Simulation summary

rhombohedral BaTiO3 in R3m
functional: B3LYP
computed minimum vertical band gap: 4.819 eV
experiment: BaTiO3 (tetragonal, P4mm): smallest direct gap = 3.05 eV (single crystal, 298 K, from k^2 extrapolation, optical absorption edge)

AlGaInAs3 in P3m1
functional: HSE03
computed minimum vertical band gap: 0.619 eV

HfGeO4 in P-4m2
functional: GGA-PBE
conduction-band effective mass: 0.24 m_0

SnAgAu2 in P-6m2
functional: SevenNet-l3i5 (machine-learned potential)
atomic volume: 20.0 Å³ per atom

Bi2Mg2Sr in P-3m1
functional: GGA-PBE
atomic volume: 32.7 Å³ per atom

GeSiO4 in Cc, -1.6% biaxial strain in the (001) plane
functional: GGA-PBEsol
conduction-band effective mass: 0.56 m_0

MgZnTe2 in P3m1, +1% biaxial strain in the (0001) plane
functional: LDA
atomic volume: 30.4 Å³ per atom

TaBiPb2S6 in C2/m
functional: SevenNet-l3i5 (machine-learned potential)
atomic volume: 25.6 Å³ per atom

TiZr3O8 in C222
functional: GGA-PBE
remark: doubtful
formation energy: -3.34 eV atom⁻¹

TiHf3O8 in P2/m, at a pressure of 3 GPa
functional: GW (G0W0@PBEsol)
computed minimum vertical band gap: 4.120 eV

VRuLa2O6 in P4/mmm
functional: LDA
remark: doubtful
magnetization M: 0.09 Bohr magnetons per atom

RuGe in Pnma
functional: r²SCAN
atomic volume: 14.7 Å³ per atom